{"compound": "Ru(0001) surface with a 1/4 ML p(2×2) oxygen adlayer in hcp hollow sites", "system": "surface Ru atom (bonded to H and 9 Ru, and to C of the adsorbate; 1.2 Å below the adsorbate-free surface's top heavy atom) beside intact adsorbed Pt(MeCp)Me3, coverage 0.99 per nm²", "method": "r2SCAN on r2SCAN+rVV10 geometries", "remark": "partly dissociated, with a bond stretched by over 18%", "Bader charge of Ru (ground state) [e]": 0.07, "Bader charge of Ru (with the core hole, counting its charge) [e]": -0.22}